Computed values

formula, symmetry, system, theory, result
Ge7Si, P3m1, -, GGA-PBE, volume per atom 23.4 Å³ per atom
ordered MoS1.5Se0.5, -, "ultrathin sheet, isotropic in-plane strain of -0.5%", MS2, computed bandgap energy 1.78 eV